DFT results

When tetragonal Pb2AgCuS2F2 in P-4m2 is calculated with optB88-vdW, the conduction-band effective mass is 0.85 m₀.